monoclinic HfO2 [P21/c], Al on Hf's site next to Si on Hf's site, charge -1; DFT (r2SCAN); Bader partial charge q on one hafnium atom lying 3.9 Å from the defect center 2.64 e; Bader partial charge q on one oxygen atom lying 4.4 Å from the defect center -1.29 e; Bader partial charge q on one hafnium atom lying 5.3 Å from the defect center 2.64 e; Bader partial charge q on one oxygen atom lying 6.0 Å from the defect center -1.29 e